We ran r²SCAN+rVV10 on ZnGaPbSb3 (Imm2, No. 44) and found that its shear modulus is 23 GPa and its Young modulus is 61 GPa.
We ran r²SCAN+rVV10, against HSE06's band edges on interstitial H in KBa2As5 (Cmc21) and found that its depth of the deepest CTL from the closest band edge is 0.25 eV, its donor level below the CBM is 0.49 eV, its acceptor ionisation energy (E_A − E_V) is 0.25 eV and its formation energy of interstitial H⁺ with the Fermi level at the valence band maximum is 1.09 eV.
We ran r2SCAN meta-GGA on KCuSe (P63/mmc) and found that its D_calc is 4.18 g/cm³, its energy above the convex hull of competing phases is 13 meV atom⁻¹ and its energy of cohesion is 3.23 eV atom⁻¹.
When dilute-limit Pt incorporation in ε-Fe2N-type W2C is calculated with r2SCAN meta-GGA, the platinum heat of solution is 1.30 eV, the enthalpy of solution of Pt at saturation is 1.82 eV and the misfit volume of Pt is 1.9 Å3.
We ran band alignment (HSE06, as a correction to r²SCAN) on the BaBeSiO4 (010) surface (Cm, No. 8) and found that its E_CBM − E_CBM(InP) at the HSE06 level is 2.14 eV, its E_v(InP) − E_v at the HSE06 level is 2.83 eV and its limiting energy barrier from InP at the lowest-energy facet with the HSE06 hybrid functional is 2.14 eV.
When Mn13Ge2 (C2/m) (elements: metals) is calculated with r2SCAN meta-GGA, the minimum site-exchange energy of two unlike atoms is 0.23 eV.
When LaSbS3 (P21/c, No. 14) is calculated with r2SCAN meta-GGA, the r2SCAN electronic dielectric constant is 7.05.
We ran derived from HSE06, and from the study of doping limits (r²SCAN, against HSE06's band edges) on ordered Mg0.75Hg0.25Te (I-42m, No. 121) and found that its separation of the n-type and p-type Fermi-level pinning energies is 1.73 eV.
We ran r2SCAN meta-GGA on Ca3MoO6 (P21/c, No. 14) and found that its shear modulus is 68 GPa and its Young modulus is 173 GPa.
We ran r2SCAN meta-GGA on the BaPtGa (211) surface (P213, No. 198) and found that its surface energy σ is 0.77 J/m².
When the SiNCl (010) surface (Pca21, No. 29) is calculated with r2SCAN meta-GGA, the surface energy σ is 0.03 J/m².
We ran r²SCAN+rVV10 on Ti3Cr2Ge3 (P63/mcm) (no spin) and found that its D_calc is 6.78 g/cm³, its energy of cohesion is 4.76 eV atom⁻¹ and its DOS at E_F is 0.539 per eV per atom.
When LaNiGe2 (Cmcm, No. 63) is calculated with r²SCAN+rVV10, the ΔH_f is -0.83 eV atom⁻¹.
When the Li interstitial (Li_i) in ordered InAs0.75P0.25 (Pmm2, No. 25) is calculated with a hydrogen-like model (on r²SCAN+rVV10's band mass) (remark: a hydrogen-like estimate), the donor level below the CBM is 0.00 eV and the depth of the deepest CTL from the closest band edge is 0.00 eV.
We ran r2SCAN meta-GGA on Cd7In5 (C2/m, No. 12) and found that its cell volume per atom is 24.6 Å3/atom.
We ran r²SCAN+U on CoW7(P2O7)8 (P-1, No. 2) and found that its ΔH_f is -2.31 eV atom⁻¹.